Computed values

When In4B4P2Sb3As3 (No. 42) is calculated with MS-PBEl (remark: doubtful: it includes the strain energy of another functional's geometry), the mixing energy relative to In2B2PSb3 and In2B2PAs3 in the P-4m2 structure is -1.053 meV per atom.
When In4B4P2SbAs5 (No. 121) is calculated with MS-PBEl (remark: doubtful: it includes the strain energy of another functional's geometry), the mixing energy relative to In2B2PSb3 and In2B2PAs3 in the P-4m2 structure is -4.638 meV per atom.